DFT results

tetragonal BeCdSnPbAs4 (I-4) / vdW-DF3-opt2 (remark: doubtful: it includes the strain energy of another functional's geometry) / mixing energy relative to BeCdSn2As4 and BeCdPb2As4 in the I-42m structure: -0.099 meV per atom